DFT results

clean CoSi2(111) with the surface stacking sequence Si/Co/Si, N atom (bonded to 2 H and N) of intact adsorbed N2H4, coverage 0.91 per nm² by r2SCAN+rVV10 -> d_N-H 1.02 Å, N–N bond length 1.46 Å, vertical position with respect to the top non-H surface atom prior to adsorption 2.6 Å
Ru deposition on an Ru(0001) substrate by thermal ALD with sequential exposures to Ru(C(CH2)3)(CO)3 and N2H4, doses: 10 Pa for 2 s then 100 Pa for 10 s, with 5 s purges, tmm: trimethylenemethane by a mean-field microkinetic model on optB88-vdW//rev-vdW-DF2 (worse than guessing on published processes) (remark: this model missed its lab check; the model has no sink for the precursor's carbon, so any that stays limits growth; no sign that the precursor is stable) -> high-temperature end of the ALD window for a scan from 50 to 400 °C 350 °C
monoclinic ZrO2 (space group P2_1/c, #14), C atom occupying an O lattice site (C_O), charge +3, spin 1/2, on the O site with 3 Zr at a mean 2.09 Å, about C1 symmetry, nucleus: Zr with 6 O at 2.06 to 2.21 Å and 1 C at 2.33 Å, 2.33 Å from the atom with the most spin by PBEsol on HSE06 geometries -> ⁹¹Zr nuclear quadrupole coupling constant (NQCC) 37.6 MHz, integrated spin magnetization in the atom's Voronoi volume 0.112 electrons
GaN (space group P63mc), Na on Ga's site at the threading screw (c-type) dislocation, Burgers vector [0001], line along [0001], lowest core structure found, one defect per 10.4 Å of line by HSE06 on r2SCAN geometries (remark: the same calculation in r2SCAN missed its lab check in Si) -> segregation energy to the dislocation with EF at VBM + 1.36 eV, sign chosen so that positive means attraction 4.17 eV, segregation energy to the dislocation with EF at VBM + 3.07 eV, sign chosen so that positive means attraction 1.90 eV
gaseous W(CF3)F5, name: pentafluoro(trifluoromethyl)tungsten by ωB97M-V//ωB97X-D3(BJ) (remark: not checked against measurements; probably too low, as the hole spreads too widely) -> vertical ionisation energy (VIE) 12.21 eV
a-InGaZnO (In:Ga:Zn = 3:1:2), O atom (neighbours Zn at 1.87 Å (which has 4 O), Ga at 1.97 Å (5 O), In at 2.13 Å (6 O), In at 2.34 Å (7 O)), defect-free, quenched sample 6 by LAK ΔSCF on r2SCAN geometries (remark: not checked against measurements; a learned potential made the glass) -> O 1s binding energy relative to the average for oxygen in the defect-free film 0.18 eV
methylated amorphous SiO2 with 2.8 Si-CH3/nm² and 1.4 OH/nm² (model of SiOCH), reaction [C4H7O2]* + Ru(EtCp)2 → EtCp* + [C4H7O2]Ru(EtCp) (Ru(EtCp)2 = bis(ethylcyclopentadienyl)ruthenium) at a full inhibitor layer of butanoic acid (bound by nPrCOOH + OH* → C4H7O2* + H2O; 0.7 per nm²), 1.45 nm² cell by HSE06-D3(BJ)//r2SCAN+rVV10 (remark: not checked against measurements; one patch of a glass that a learned potential made; the slab may have a lower form) -> reaction energy from the separated reactants to the separated products 2.92 eV
polar orthorhombic (Pca21) Hf0.5Zr0.5O2 with Sc on 12.5% of the cation sites and compensating vacancies on 3.12% of the O sites, (111) film at +2% biaxial strain, one quasi-random Hf14Zr14Sc4O62 cell by r2SCAN+rVV10 (remark: the polar phase is strongly distorted) -> Bader charge of Sc (average) 2.12 e, Bader charge of Hf (average) 2.73 e, Bader charge of Zr (average) 2.69 e, Bader charge of O (average) -1.36 e
C (space group Fd-3m), Bi on C's site, charge +1 by r2SCAN + T-matrix (remark: not checked against measurements) -> resonance frequency for phonon scattering 5.0 THz
vacuum-separated HfO2 (101) slab containing 5 cation planes and constructed from the tetragonal structure (space group P42/nmc), indexed on a 3.6 × 3.6 × 5.2 Å cell, with 6 H2O taken up on each face per 45 Å² cell by r2SCAN+rVV10 (remark: the same calculation in HSE06 missed its lab check; some molecules are loosely bound and turn easily; sensitive to the arrangement of H; the k-mesh can miss a band edge) -> ionization energy from the bulk VBM averaged over both surfaces 5.64 eV
protolytic ligand substitution of TaF5(g) with HN(CH3)2(g) that produces Ta(N(CH3)2)F4(g) and releases HF(g) by r2SCAN-D4//ωB97X-D3(BJ) (remark: the same calculation in ωB97M-V missed its lab check on transition metals' reaction enthalpies) -> heat of reaction ΔH at 298 K 55.3 kJ mol⁻¹
the gas-phase ion-pair formation e⁻ + Mo(SiMe3)F5 → MoF5⁻ + SiMe3⁺ + e⁻ by PBE0-D3(BJ)//ωB97X-D3(BJ) (remark: not checked against measurements; the neutral has a lower form) -> thermodynamic threshold energy at 0 K 4.47 eV
gas-phase dissociative electron attachment e⁻ + Co(MeCp)(CO) → Co(CO) + MeCp⁻ by B2GP-PLYP-D3(BJ)//ωB97X-D3(BJ) (remark: not checked against measurements; spin-contaminated) -> thermodynamic threshold energy at 0 K 2.34 eV
MoCl4(a) + Si(CH3)3(a) → MoCl3(a) + SiCl(CH3)3(a) on a Mo(110) surface by r2SCAN+rVV10//rev-vdW-DF2 (remark: this method puts whole depositions too far uphill) -> reaction energy at infinite separation of the adsorbed species 2.06 eV
amorphous InGaO_x (In/Ga = 3/1), Ga atom (bonded to 4 O; 2.93 Å from the defect) at interstitial H (charge +1; as a hydroxyl; nearest metals In at 2.5 Å, In at 2.7 Å, In at 2.7 Å, Ga at 2.8 Å and Ga at 2.9 Å) by r2SCAN (remark: such values missed their lab check; a learned potential made the glass; includes a lasting rearrangement of the glass) -> ⁷¹Ga quadrupolar coupling constant C_Q 10.6 MHz, η (EFG) 0.61
zero-bias junction of w-ZnO(0001) with N-terminated NbN(111) on both sides, 8 cation planes thick, rock-salt NbN strained to fit the film, abrupt single-domain model by PBEsol on r2SCAN+rVV10 geometries (remark: not checked against measurements; an electrode reconstructed; sensitive to the k-mesh; carriers spilled into the film in r2SCAN+rVV10, so barriers and fields reflect a pinned band edge, not the interface) -> out-of-plane electric field Ez inside the film (negative if antiparallel to P) 2.8 MV/cm